Q: What does r2SCAN meta-GGA give for Pb2K2Ge2O7 (P-3, no. 147)?
A: The closest Ge–O contact distance is 1.75 Å, the closest Pb–O contact distance is 2.20 Å and the closest K–O contact distance is 2.82 Å.

Q: What does r2SCAN meta-GGA give for half-Heusler SnNiU?
A: The closest Ni–Sn contact distance is 2.77 Å and the closest U–Ni contact distance is 2.77 Å.

Q: What does r2SCAN meta-GGA give for BaC2O4·H2O (C2/m, no. 12)?
A: The closest H–O contact distance is 0.98 Å, the closest C–O contact distance is 1.25 Å and the closest Ba–O contact distance is 2.76 Å.

Task: estimate the r2SCAN meta-GGA result for BaSr2F6 (I4/mmm).
Answer: closest Sr–F contact distance 2.53 Å and closest Ba–F contact distance 2.64 Å